At the DFT (r2SCAN) level, NbO2 (C2) (at 600 K) (remark: metallic, and in good metals electrons carry most of the heat; the lattice part leaves out scattering by electrons, so may be too high) shows a phononic part of the thermal conductivity for heat flow along the crystallographic a axis of 3.1 W/m·K, a b-axis lattice thermal conductivity of 3.3 W/m·K and a κL along c of 2.6 W/m·K.
At the r2SCAN+U level, Mo₃Ca₂O₈ (No. 2) (temperature: 300 K) shows a lattice heat conductivity of 7.7 W/m·K, a phonon thermal conductivity of the isotopically pure crystal of 7.8 W/m·K, a lattice thermal conductivity including grain-boundary scattering (100 nm grains) of 5.0 W/m·K, a lattice contribution to the thermal diffusivity of 3.2 mm²/s, a volumetric heat capacity at constant volume of 2.39 MJ/(m³ K) and an anharmonic linewidth/frequency (heat-capacity-weighted, %) of 1.6.
According to DFT (r2SCAN), InNaGe₂O₆ pyroxene (temperature: 300 K) has a lattice heat conductivity of 3.4 W/m·K, a phonon thermal conductivity of the isotopically pure crystal of 3.4 W/m·K, a lattice thermal conductivity including grain-boundary scattering (100 nm grains) of 2.6 W/m·K, a lattice contribution to the thermal diffusivity of 1.4 mm²/s, a volumetric heat capacity at constant volume of 2.48 MJ/(m³ K) and an anharmonic linewidth/frequency (heat-capacity-weighted, %) of 3.2.
At the r2SCAN+U level, V₃NbO₈ (No. 8) (temperature: 600 K) shows a lattice heat conductivity of 3.4 W/m·K, a phonon thermal conductivity of the isotopically pure crystal of 3.4 W/m·K, a lattice thermal conductivity including grain-boundary scattering (100 nm grains) of 2.8 W/m·K, a lattice contribution to the thermal diffusivity of 1.1 mm²/s, a volumetric heat capacity at constant volume of 3.12 MJ/(m³ K) and an anharmonic linewidth/frequency (heat-capacity-weighted, %) of 4.8.
At the DFT (r2SCAN) level, Cu3AsSe2S2 (C2) (at 300 K) shows a lattice heat conductivity of 3.6 W/m·K, a phonon thermal conductivity of the isotopically pure crystal of 3.6 W/m·K, a lattice thermal conductivity including grain-boundary scattering (100 nm grains) of 1.9 W/m·K, a lattice contribution to the thermal diffusivity of 1.8 mm²/s, a volumetric heat capacity at constant volume of 1.97 MJ/(m³ K) and an anharmonic linewidth/frequency (heat-capacity-weighted, %) of 3.3.
At the r2SCAN+U level, FeCuAsO₆ (No. 15) (temperature: 600 K) shows a phononic part of the thermal conductivity for heat flow along the crystallographic a axis of 6.6 W/m·K, a b-axis lattice thermal conductivity of 6.0 W/m·K and a κL along c of 3.5 W/m·K.
According to DFT (r2SCAN), BaRhP₂O₈ (No. 12) (temperature: 300 K) has a phononic part of the thermal conductivity for heat flow along the crystallographic a axis of 2.5 W/m·K, a b-axis lattice thermal conductivity of 3.6 W/m·K and a κL along c of 1.6 W/m·K.
At the r2SCAN+U level, Ti₂NiMgO₆ (No. 146) (temperature: 300 K) shows a phononic part of the thermal conductivity for heat flow along the crystallographic a axis of 11 W/m·K, a b-axis lattice thermal conductivity of 11 W/m·K and a κL along c of 11 W/m·K.
At the DFT (r2SCAN) level, RuNa₃O₄ (No. 12) (temperature: 600 K) shows a phononic part of the thermal conductivity for heat flow along the crystallographic a axis of 1.4 W/m·K, a b-axis lattice thermal conductivity of 1.2 W/m·K and a κL along c of 1.4 W/m·K.
At the DFT (r2SCAN) level, Al₂InF₉ (No. 150) (temperature: 300 K) shows a phononic part of the thermal conductivity for heat flow along the crystallographic a axis of 3.3 W/m·K, a b-axis lattice thermal conductivity of 3.3 W/m·K and a κL along c of 5.1 W/m·K.
At the r2SCAN+rVV10 level, Ca₂BaP₂ (No. 164) (temperature: 600 K) shows a phononic part of the thermal conductivity for heat flow along the crystallographic a axis of 2.2 W/m·K, a b-axis lattice thermal conductivity of 2.2 W/m·K and a κL along c of 1.7 W/m·K.
According to DFT (r2SCAN), HfY₂S₅ (No. 62) (temperature: 300 K) has a lattice heat conductivity of 3.3 W/m·K, a phonon thermal conductivity of the isotopically pure crystal of 3.4 W/m·K, a lattice thermal conductivity including grain-boundary scattering (100 nm grains) of 2.3 W/m·K, a lattice contribution to the thermal diffusivity of 1.8 mm²/s, a volumetric heat capacity at constant volume of 1.87 MJ/(m³ K) and an anharmonic linewidth/frequency (heat-capacity-weighted, %) of 1.7.
At the DFT (r2SCAN) level, LiNbO3-type MgTiO3 (R3c) (at 600 K) shows a phononic part of the thermal conductivity for heat flow along the crystallographic a axis of 6.2 W/m·K, a b-axis lattice thermal conductivity of 6.2 W/m·K and a κL along c of 5.8 W/m·K.
At the DFT (r2SCAN) level, Nb₂BaO₆ (No. 12) (temperature: 300 K) shows a phononic part of the thermal conductivity for heat flow along the crystallographic a axis of 3.1 W/m·K, a b-axis lattice thermal conductivity of 5.1 W/m·K and a κL along c of 2.2 W/m·K.
According to r2SCAN+U, FeVO4 (Cmcm) (at 600 K) has a phononic part of the thermal conductivity for heat flow along the crystallographic a axis of 6.2 W/m·K, a b-axis lattice thermal conductivity of 4.7 W/m·K and a κL along c of 4.7 W/m·K.
At the DFT (r2SCAN) level, VTbO₄ (No. 141) (temperature: 300 K) shows a phononic part of the thermal conductivity for heat flow along the crystallographic a axis of 7.9 W/m·K, a b-axis lattice thermal conductivity of 7.9 W/m·K and a κL along c of 10 W/m·K.